DFT results

formula  system  functional  remark  result
substrate-free Hf₀.₅Zr₀.₅O₂ film 6 cation layers thick, cut parallel to the (001) plane of the monoclinic P21/c crystal  alternating Hf/Zr layers, coverage of 1 H₂O per 27 Å² surface cell on each side  one-shot HSE06 on r²SCAN+rVV10 orbitals and geometries  this method missed its lab check; sensitive to the arrangement of H; the k-mesh can miss a band edge  bulk-referenced ionization potential on the side with the higher vacuum level 7.86 eV; depth of the bulk valence band maximum below the lower of the two surface vacuum levels 7.76 eV
substrate-free HfO₂ film 5 cation layers thick, cut parallel to the (111) plane of the monoclinic P21/c crystal  H₂O uptake: 1 per 49 Å² per face  r²SCAN+rVV10  not checked against measurements; sensitive to the arrangement of H; the k-mesh can miss a band edge  ionization energy averaged over both surfaces 7.05 eV; E_ea averaged over the two sides 2.38 eV; calculated E_g (counting any surface states) 4.67 eV
freestanding (100)-oriented nonpolar Pbcn ZrO₂ thin film with a thickness of 6 cation layers  top and bottom surfaces each with 1 H₂O added per 29 Å², Miller indices of the 5.0 × 5.6 × 5.2 Å cell  r²SCAN+rVV10  not checked against measurements; the Pbcn crystal isn't quite a minimum; sensitive to the arrangement of H; the k-mesh can miss a band edge  ionization energy averaged over both surfaces 6.92 eV; E_ea averaged over the two sides 2.43 eV; calculated E_g (counting any surface states) 4.49 eV